Mg4SSe3 (P-6m2) / PET-OMat-S (machine-learned potential) / formation energy: -1.25 eV per atom
W3MoS8 (Pmm2) / PBE+D3(BJ) / lattice constant a: 3.153 Å / lattice constant b: 12.13 Å / lattice constant c: 5.462 Å
Cd2SeTe (P3m1) / MACE-MPA-0 (machine-learned potential) / formation energy: -0.55 eV per atom
Hf3Nb5C2N6 (Amm2) / r2SCAN / density: 10.23 g/cm³ / mean distance to the nearest neighbour: 2.199 Å / lattice constant a: 4.425 Å / lattice constant b: 6.417 Å / lattice constant c: 12.67 Å / mean distance from N to its 6 nearest neighbours: 2.256 Å